Formula; Space group; Case; Functional; Remark; Result
tetragonal tantalum palladium silicide (Ta₂PdSi₂); P4/mbm, no. 127; fixed Hf₂PdSi₂ cell; BEEF-vdW; -; DOS within ~0.2 eV of EF 0.650 states/eV per atom
RuIrNi3Al5; P1; -; r2SCAN meta-GGA; -; "cell length a 3.978 Å; unit-cell edge length b 6.047 Å; cell length c 6.567 Å; D_calc 7.444 g/cm3; mean distance to the closest neighbouring atom 2.435 Å"
monoclinic mercury indium antimonide (HgInSb); C2/m, no. 12; -; DFT (PBEsol); -; cell volume per atom 26 Å³ per atom
monoclinic cadmium zinc telluride (Cd₃Zn₂Te₅); Cm, no. 8; -0.8% (100) biaxial strain; r2SCAN meta-GGA; -; cell volume per atom 32 Å³ per atom
orthorhombic barium ytterbium nickel oxide (BaYb₂NiO₅); Immm, no. 71; -; HSE06 hybrid DFT; 4f moments left out; max. atomic spin moment ms 1.700 Bohr magnetons
rhombohedral intermetallic Ta₇Cu₆; R3̄m, no. 166; +1% (0001) biaxial strain; DFT (PBEsol); -; cell volume per atom 15 Å³ per atom
trigonal chromium molybdenum phosphide (CrMoP₂); P3̄m1, no. 164; -; vdW-DF-cx; doubtful: it includes the strain energy of another functional's geometry; energy relative to the P6̄m2 ordering with 12% unlike pairs -1.530 meV/atom
cubic copper selenide (Cu₉Se₈); Fm3̄m, no. 225; -; DFT (PBEsol); -; "D_calc 6.419 g/cm3; mean distance to the closest neighbouring atom 2.367 Å; cell length a 10.76 Å; mean radius of the first coordination shell around the copper site 2.525 Å"
tetragonal scandium uranium copper silicide (ScU₃Cu₈Si₈); I4mm, no. 107; -; DFT-LDA; -; net magnetic moment μ 0.3 μB per atom
Pb4Sn3S6Se; Cm; -; HSE06 hybrid DFT; -; theoretical Eg 0.2 eV
WAlO4; C2/m; -; HSE06 hybrid DFT; -; "lowest photon energy hν with α ≥ 10 μm⁻¹ 4.411 eV; reflectance at 589 nm 17.21 %; n at 589 nm 2.418; 589 nm extinction coefficient 0.000; n at 193 nm 1.408; 193 nm extinction coefficient 1.364"
orthorhombic FePdOTe; Pmmn, no. 59; UUDD spin arrangement; optB86b-vdW; -; net magnetic moment μ 0.0 μB per atom